Sn4ZrS10 (space group P-3m1) | HSE06 | calculated direct band gap: 2.311 eV